DFT-PBEsol gives Co lattice sites left vacant at random in CoSi [P213] (Co-site fraction 24%, overall site fraction 12.0/100) a density of states at the Fermi level of 0.35 states/(eV atom).
PBEsol + non-self-consistent spin-orbit coupling on rescaled r²SCAN geometries predicts that a free-standing wire, 0.48 nm across and running along [110], of Ag [Fm-3m] (3 atoms/cell) has a density of states at the Fermi level of 0.542 states/(eV atom).
r²SCAN on PBEsol geometries gives W randomly substituted for Ta in TaC [Fm-3m] (Ta-site fraction 6%, overall site fraction 2.9/100) a density of states at the Fermi level of 0.31 states/(eV atom).
r²SCAN on PBEsol geometries gives chemical (antisite) disorder in NbAl3 [I4/mmm] (DO22 structure, LRO = 0.00, vs. 1 when fully ordered and 0 for random site occupancy) (remark: a cell changed shape, which a film might not allow) a density of states at the Fermi level of 0.47 states/(eV atom) and a per-atom energy increase over the pristine crystal of 0.314 eV atom⁻¹.
r²SCAN on rescaled PBEsol geometries predicts that a free-standing wire, 0.98 nm across and running along [110], of Pt [Fm-3m] (14 atoms/cell) has a density of states at the Fermi level of 1.13 states/(eV atom).
PBEsol on rescaled r²SCAN geometries gives an isolated 1.89 nm thick (111) slab of ScAl3 [Pm-3m] (8-atomic-layer-thick film) a density of states at the Fermi level of 0.394 states/(eV atom).
PBEsol on rescaled r²SCAN geometries gives a free-standing wire, 0.8 nm across and running along [2-1-10], of Ru [P63/mmc] (10 atoms/cell) (remark: functionals differ widely on its moments) a density of states at the Fermi level of 1.54 states/(eV atom).
DFT-r2SCAN gives an isolated 3 nm thick (100) slab of AlNi [Pm-3m] (21 atomic layers, symmetric Al termination) a density of states at the Fermi level of 0.418 states/(eV atom).